{"compound": "Al4PSb3", "space_group": "I-42m", "system": "on the lattice of Al4AsSb3", "method": "MACE-MPA-0 (machine-learned potential)", "remark": "without LO-TO splitting", "top zone-centre optical mode [cm⁻¹]": 338}
{"compound": "Ba₃In₂O₆", "space_group": "I4/mmm", "system": "+1% [110] uniaxial strain", "method": "DFT (PBEsol)", "remark": "without LO-TO splitting", "top zone-centre optical mode [cm⁻¹]": 564}
{"compound": "stannite Cu2HgGeTe4", "space_group": "I-42m", "method": "DFT (PBEsol)", "remark": "without LO-TO splitting", "top zone-centre optical mode [cm⁻¹]": 222}
{"compound": "ordered Ga₀.₇₅Al₀.₂₅P₀.₅Sb₀.₅", "space_group": "P3m1", "system": "-2% [112̄0] uniaxial strain", "method": "DFT (PBEsol)", "remark": "without LO-TO splitting", "top zone-centre optical mode [cm⁻¹]": 419}
{"compound": "TiW₃S₅Te₃", "space_group": "P3m1", "method": "HSE06+D3(BJ)", "remark": "without LO-TO splitting", "top zone-centre optical mode [cm⁻¹]": 453}
{"compound": "MgBeGe₂Sb₄", "space_group": "I4̄", "method": "MACE-MPA-0 (machine-learned potential)", "remark": "without LO-TO splitting", "top zone-centre optical mode [cm⁻¹]": 423}
{"compound": "ordered Mg₀.₂Cd₀.₈O", "space_group": "I4/m", "method": "DFT (PBEsol)", "remark": "without LO-TO splitting", "top zone-centre optical mode [cm⁻¹]": 421}
{"compound": "C49 zirconium disilicide", "system": "-3% [100] uniaxial strain", "method": "HSE06 hybrid DFT", "remark": "without LO-TO splitting", "top zone-centre optical mode [cm⁻¹]": 464}
{"compound": "Pt₂Al₃", "space_group": "P3̄m1", "method": "r2SCAN meta-GGA", "remark": "without LO-TO splitting", "top zone-centre optical mode [cm⁻¹]": 361}
{"compound": "Hf₂AlSiGe", "space_group": "Imm2", "method": "PET-OMat-S (machine-learned potential)", "remark": "without LO-TO splitting", "top zone-centre optical mode [cm⁻¹]": 399}
{"compound": "MoP2", "space_group": "Cmc21", "system": "-2% biaxial strain in the (100) plane", "method": "DFT (PBEsol)", "remark": "without LO-TO splitting", "top zone-centre optical mode [cm⁻¹]": 560}
{"compound": "Zr8AlGa", "space_group": "P4/m", "method": "PET-OMat-S (machine-learned potential)", "remark": "without LO-TO splitting", "top zone-centre optical mode [cm⁻¹]": 256}
{"compound": "V₂MoO₈", "space_group": "Cmm2", "system": "+2% [100] uniaxial strain", "method": "DFT (PBEsol)", "remark": "without LO-TO splitting", "top zone-centre optical mode [cm⁻¹]": 961}
{"compound": "ordered Ga₀.₅Al₀.₅N", "space_group": "P3m1", "method": "PET-OMAD-S (machine-learned potential)", "remark": "without LO-TO splitting", "top zone-centre optical mode [cm⁻¹]": 692}
{"compound": "B₃P₂Sb", "space_group": "P4̄m2", "method": "r2SCAN meta-GGA", "remark": "without LO-TO splitting", "top zone-centre optical mode [cm⁻¹]": 760}
{"compound": "InGa₃Al₃N₇", "space_group": "R3m", "method": "PET-OMAD-S (machine-learned potential)", "remark": "without LO-TO splitting", "top zone-centre optical mode [cm⁻¹]": 783}